Computed values

Crystal	Space group	System	Theory	Remark	Result
a-InGaZnO4	-	O atom (neighbours Ga at 1.82 Å (which has 4 O), Zn at 1.95 Å (4 O), Zn at 1.97 Å (4 O); 5.86 Å from the defect) at an O vacancy (charge +1; the missing O was bonded to 2 Ga and 1 Zn; nearest metals Ga at 1.1 Å, Zn at 2.1 Å, Ga at 2.8 Å, Ga at 3.0 Å and Ga at 3.2 Å)	LAK on r2SCAN geometries	not checked against measurements; a learned potential made the glass; this form is never the stable one in HSE06	isotropic hyperfine interaction constant of the ¹⁷O nucleus -56.2 MHz; ¹⁷O hyperfine tensor eigenvalue closest to zero -47.3 MHz; principal value of A(¹⁷O) with the second-largest magnitude -47.5 MHz; largest-magnitude principal component of the oxygen-17 hyperfine interaction -73.7 MHz
bixbyite In2O3	Ia-3	Zn on In's site next to interstitial H, charge +1, spin 1/2, on the In site with 6 O at a mean 2.19 Å, about C1 symmetry, nucleus: In with 6 O at 2.13 to 2.29 Å, 4.79 Å from the atom with the most spin	DFT-HSE06	the isotropic part lacks core polarization	A_iso(¹¹⁵In) -45.5 MHz; anisotropic ¹¹⁵In hyperfine interaction constant b (A∥ = a + 2b) 1.46 MHz
an O vacancy near the interface of amorphous HfO2 on amorphous In3GaZn2O8	-	4.4 Å into the amorphous HfO2 from interface 1, at a site bonded to 3 Hf	DFT-HSE06	one site in one model	spin-only total magnetic moment of the supercell, charge state 0 0.00 μB; shortest distance between Hf atoms on opposite sides of the vacancy, charge state 0 3.21 angstrom
As2Se3 (amorphous)	-	reaction As-Se + H2O → As-OH + H-Se of one molecule with one As-Se bond, one bond chosen as representative, 2.43 Å long, coordination 3 Se at the attacked As and 2 As at the leaving Se, angle at that Se 98°	r2SCAN+rVV10	this method missed its lab check on reaction energies; a learned potential made the glass	Gibbs free energy of reaction at 25 °C with each gas at 1 bar 1.10 eV; Gibbs free energy of reaction at 400 °C with each gas at 1 bar 1.63 eV; Gibbs free energy of reaction at 900 °C with each gas at 1 bar 2.29 eV
a-Si3N4 with an areal density of 4.3 per nm² for NH2 and 4.3 per nm² for NH	-	reaction [C7H5O2]* + HfCl4 → Cl* + [C7H5O2]HfCl3 at a full inhibitor layer of benzoic acid (bound by PhCOOH + NH2* → C7H5O2* + NH3; 4.3 per nm²), less one molecule per cell,, lateral cell area 1.16 nm², under 10 Pa of gas	transition-state theory on r2SCAN+rVV10	not checked against measurements; its edge-sharing tetrahedra may be unusually reactive; one patch of a glass that a learned potential made; the slab has a lower form; with estimated vibrations	log10 of the net rate per site in s⁻¹ at 150 °C, ignoring competing reactions -17.5; log10 of the net rate per site in s⁻¹ at 250 °C, ignoring competing reactions -14.5; log10 of the net rate per site in s⁻¹ at 350 °C, ignoring competing reactions -12.5
α-cristobalite SiO2(101) with 4.9 single silanols per nm²	-	band of the torsion of CH3 bonded to C (one mode per cell) at the reacting site after the step O-H* + Si(nPr)Cl3 → O-Si(nPr)Cl2* + HCl, 1.6 nm² cell	r2SCAN+rVV10	not checked against measurements; the product may have lower forms; less sure, as it couples to atoms that were held	per-cell infrared absorption intensity for light polarized normal to the surface 0.2 km/mol
α-gallium nitride	-	N antisite on the Ga site, charge 0, C3v symmetry, local vibrational mode: the highest of 4 found about its light atoms	PBEsol at r2SCAN's lattice	the structure may be metastable in r2SCAN; further local modes may be missing; may depend on the cell's size and k-points; may lie within the host's longitudinal optical band	harmonic wavenumber ν̃ 729 cm^-1
amorphous Ga-Zn oxide (Ga:Zn = 1:5)	-	60 Zn atoms, defect-free, quenched sample 2	DFT-r2SCAN	not checked against measurements; a learned potential made the glass	rms deviation of per-atom initial-state Zn 1s shifts from their mean 0.38 eV; minimum minus mean Zn 1s binding energy in the initial-state approximation -0.84 eV; most positive initial-state Zn 1s chemical shift from the average binding energy of these zinc atoms 1.25 eV
substrate-free HfO2 film 5 cation layers thick, cut parallel to the (001) plane of the antipolar Pbca crystal	-	Miller indices referred to a 10.0 × 5.2 × 5.0 Å cell, clean surface	one-shot HSE06 on r2SCAN+rVV10 orbitals and geometries	not checked against measurements	surface energy γ (mean of both faces) 1.8 J/m2; E_rel (reference: bulk monoclinic P21/c) 628.4 meV per cation; energy of the parent bulk crystal relative to the bulk monoclinic (P21/c) phase 56.9 meV per cation
reaction Co(iPr-amd)2(g) + Al(CH3CH(CH2)CH3)3(g) → CoAl(s) + 3 CH3C(CH2)CH3(g) + 10/3 CH3CCH(g) + 2 CH3CN(g) + 2 HCN(g) + 47/6 H2(g)	-	iPr-amd: N,N'-diisopropylacetamidinate	ωB97M(2) with measured sublimation enthalpies and rev-vdW-DF2's formation energy of the solid	the same calculation in ωB97M-V missed its lab check	ΔH_rxn(298 K) 13.31 eV
SiH2(NEt2)2 adsorbed on Si0.5Ge0.5(100)-(2×1), with one Cl on each dimer atom	-	not dissociated, surface concentration 0.41E14 cm-2	rev-vdW-DF2//r2SCAN+rVV10	not checked against measurements; one random arrangement of the alloy	adsorption energy, defined as E(adsorbate/surface) − E(surface) − E(free adsorbate) -0.47 eV
reaction Ru(CH2CHCH2)2(cod)* → Ru(cyclo[CCH2CH2CHCHCH2CH2CH])(CH2CHCH2)2* + H* on Ru(0001)	-	cod: 1,5-cyclooctadiene	rev-vdW-DF2	it probably has a faster way to split	C-H bond length in the transition state (breaking bond) 1.51 angstrom; imaginary frequency of the transition state (magnitude, rigid slab) 666 cm^-1; net QTAIM charge on the adsorbate in the transition state -0.28 e; ZPE correction to Ea,fwd -0.22 eV
intermediate in the aqueous cleavage of the Si-O bond of Si(OH)2-O in the ring Si(OH)2O(SiH2O)2 (a cluster model of strained SiO2) by OH⁻	-	3 further explicit waters, etchant at 1 mol/L, associative path; at this point: adduct	ωB97M-V/SMD//B3LYP-D4	-	bond order (Wiberg) of the Si–O linkage to the departing fragment 0.63; intrinsic atomic orbital partial charge on the central silicon atom 1.85 e; q_IAO(leaving O) -1.02 e
(101)-oriented anatase-phase TiO2 with HBr adsorbed on its previously bare surface at an areal density of 2.6 nm⁻²	-	1.16 nm^2 surface supercell	HSE06//r2SCAN+rVV10	-	valence band maximum of the slab's upper half relative to vacuum -7.79 eV; LUMO level of the upper half of the slab relative to vacuum -5.26 eV
amorphous In-Ga oxide (In:Ga = 3:1)	-	In atom (bonded to 5 O and 1 H; to 6 O without the defect; 2.27 Å from the defect) at interstitial H (charge -1; as H on metal; nearest metals Ga at 1.5 Å, In at 2.3 Å, In at 2.5 Å, In at 3.3 Å and Ga at 3.4 Å)	DFT-r2SCAN	not checked against measurements; a learned potential made the glass; usually not the lowest form at this charge; includes a lasting rearrangement of the glass; without the cell's charged background, about 0.2 eV higher per unit of positive charge; with the core hole its sign may differ	initial-state ΔBE(In 1s) vs. the In mean in the defect-free film 0.11 eV; In 1s BE shift (initial state only, same atom, defective minus pristine) -0.09 eV
cyclo[C(CH2CH3)(SiH2)CHCHCHCH]/IrSi(011), Si-terminated (axes b < a < c)	-	-	optB88-vdW//rev-vdW-DF2	the same calculation in rev-vdW-DF2 missed its lab check	ΔEf (vs. CH4(g), SiH4(g), H2(g)) 4.60 eV
cubic molybdenum	Im-3m, No. 229	Hf on Mo's site at the 1/2⟨111⟩ edge dislocation, Burgers vector b = 1/2⟨111⟩, ξ = ⟨112⟩, glide on (110), linear defect density of 1 per 7.7 Å	DFT-PBEsol	-	nearest-neighbor distance of Hf at the dislocation core 2.76 angstrom; Loewdin partial charge of the hafnium atom at the dislocation core -0.04 e; core-centre distance of the minimum-energy site 1.7 angstrom; ΔV/V (Voronoi) of its most favorable site in the clean core 15.5 %
3C-silicon carbide	F-43m, No. 216	P–O defect pair (P_Si–O_C), lowest formation energy configuration for each q	DFT-r2SCAN	the pair may not be bound; not checked against measurements	Ω_rel for q = +2 with EF at the valence-band maximum -0.2 Å3; relaxation volume at charge +2, Fermi level at the bottom of the conduction band -1.1 Å3; ∂E^f/∂ε_biax, (001) plane, tensile ε > 0, q = +2, EF = VBM 4 meV/%; strain derivative of the defect formation energy for uniaxial stress along [110] (tensile strain positive), charge state +2, EF at the VBM, minimum over defect orientations -63 meV/%; formation energy change per unit tensile strain under [110] uniaxial stress, highest value over orientations, q = +2, EF at the valence band maximum 68 meV/%
Ca-doped polar orthorhombic Hf0.5Zr0.5O2 (Pca2₁) with Ca on 6.25% of cation sites and charge-compensating vacancies on 3.12% of O sites	-	(111)-oriented film at -2% biaxial strain, single Hf15Zr15Ca2O62 special quasirandom structure	r2SCAN+rVV10	-	Bader charge of Ca (average) 1.58 e; Bader charge of Hf (average) 2.72 e; Bader charge of Zr (average) 2.68 e; Bader charge of O (average) -1.36 e
ZrO2	P42/nmc	Ir on Zr's site	DD-RSH-CAM	spin-orbit coupling matters here, and is left out; less sure for a partly filled d or f shell	transition level ε(6+/2+) measured from the VBM 1.90 eV; transition level ε(6+/2+) measured down from the CBM 4.77 eV; transition level ε(2+/+) measured from the VBM 2.22 eV; transition level ε(2+/+) measured down from the CBM 4.45 eV; transition level ε(+/0) measured from the VBM 2.65 eV; transition level ε(+/0) measured down from the CBM 4.02 eV
electron-induced dipolar dissociation of gaseous AlOCl into O⁻ and AlCl⁺	-	-	r2SCAN-D4//ωB97X-D3(BJ)	not checked against measurements	thermodynamic energy threshold E_thr at 0 K 12.03 eV
cubic rhodium	Fm-3m, No. 225	open step along [11-2] on the (111) surface, unreconstructed, monatomic height	DFT-PBEsol	not checked against measurements; not resolved from the numerical error	step interaction parameter A (E_int/L = A/w² for step length L and terrace width w) 292 meV Å
CoSi2	Fm-3m	Au on Si's site	optB86b-vdW on r2SCAN geometries	not checked against measurements	dissolution energy of Au with elemental bulk Au and Si as reference states 2.10 eV
Hf0.5Zr0.5O2:Ca (3.12 cat%) in the monoclinic P21/c phase with compensating V_O on 1.56% of sites	-	in-plane lattice fixed to the polar phase's (001) plane at -3% biaxial strain, most stable orientation of this phase, one Zr16Hf15CaO63 special quasirandom structure	r2SCAN+rVV10	-	Z*(Ca), mean 2.59 e; Z*(Hf), mean 5.17 e; Z*(Zr), mean 5.24 e; Z*(O), mean -2.60 e
free-standing monolayer 1H-MoSe2 with a vacancy of one Mo and three of its Se neighbours (cut from the upper face)	-	77 atoms per periodic cell of the layer	HSE06+rVV10 on r2SCAN+rVV10 geometries	-	highest filled level relative to the vacuum (upper face) -5.70 eV; lowest empty level relative to the vacuum (upper face) -4.41 eV
Rh4 cluster on Ag(111)	-	lowest in energy among the flat-lying isomers	r2SCAN+rVV10	-	minimum Rh-Rh interatomic distance in the cluster 2.41 angstrom; min. distance to a surface silver atom 2.66 angstrom; Bader net charge on the supported cluster (positive = electron-deficient) -0.20 e; net spin magnetization of the cluster by Hirshfeld partitioning 4.8 μB; adhesion energy relative to the free cluster frozen in its supported geometry (positive = bound) 7.02 eV
Si3≡C• dangling bond near the SiO2/4H-SiC(11-20) interface	-	0.8 Å into the 4H-SiC from interface 1, total charge 0, reaction: C• + H2 → C-H + H	RPBE	one path at one site in one model; the same calculation in HSE06 missed its lab check	formation energy of the initial state from the neutral dangling bond and gas-phase H2 0.57 eV; ETS relative to neutral DB + H2(g) 0.89 eV; final-state energy relative to the isolated neutral dangling bond and gas-phase H2 0.54 eV; asymptotic reaction energy (separated reactants to separated products) 0.34 eV
wurtzite zinc oxide	-	S substitutional on O, with 1 × 10²⁰ cm⁻³ of charge-neutral defects	PBEsol (partly with r2SCAN force constants) + T-matrix and Boltzmann transport	the same calculation in r2SCAN missed its lab check	average phonon-defect relaxation rate 1/τ at 1.5 THz, force-constant change only 1.1 ns⁻¹; average phonon-defect relaxation rate 1/τ at 2 THz, force-constant change only 6.9 ns⁻¹; average phonon-defect relaxation rate 1/τ at 3 THz, force-constant change only 29 ns⁻¹; average phonon-defect relaxation rate 1/τ at 4 THz, force-constant change only 24 ns⁻¹
Sn_i in a-SiCN:H ([H] = 39 at.%)	-	charge q = 0, average of all cells	DFT-r2SCAN	not checked against measurements; the glass is a bond-switching model; a lower path may be missing; an electronic state is unsure	barrier for 10 Å migration out of its deepest site 2.68 eV
bare Cu(111)	-	ordered monolayer of the amine C8H19N (R-NH2 → RNH2*, R = octyl), 5.21 molecules per nm², 2 per cell	BEEF-vdW on rev-vdW-DF2 geometries	not checked against measurements	bare-substrate work function 4.99 eV
the reaction SiF3I* → SiF3* + I* on NbSi2(10-12)	-	-	non-spin-polarized r2SCAN+rVV10//rev-vdW-DF2	the same calculation in rev-vdW-DF2 missed its lab check; these minima needn't be the lowest	forward barrier height from the neighbouring reactant-side minimum to the transition state 0.173 eV; activation energy for the back reaction from the local minimum just after the saddle point 1.425 eV
amorphous phase of In-Ga-Zn-O with 1:1:4 cation stoichiometry	-	Zn atom (bonded to 4 O; 3.97 Å from the defect) at an O vacancy holding one H (charge +1; as H on metal; the missing O was bonded to 1 Ga and 2 Zn; nearest metals Ga at 1.7 Å, Zn at 1.9 Å, Zn at 2.9 Å, Ga at 3.4 Å and Zn at 3.4 Å)	DFT-r2SCAN	such values missed their lab check; a learned potential made the glass	nuclear quadrupole coupling constant C_Q of ⁶⁷Zn 12.9 MHz; quadrupolar asymmetry 0.70